Simulation summary

With r2SCAN+rVV10, we obtain for an Al atom (bonded to 3 H and N, and to O of the surface) of intact adsorbed AlH3(NEtMe2) on α-cristobalite SiO2(101) with 4.9 single silanols per nm² (coverage 0.61 per nm²) a min. Al-H bond distance of 1.59 Å, a max. Al-H bond distance of 1.65 Å, an aluminum–nitrogen bond length of 2.12 Å, an Al(adsorbate)-O(surface) bond distance of 2.25 Å and a vertical offset Δz from the highest non-H atom of the pre-adsorption surface of 1.4 Å.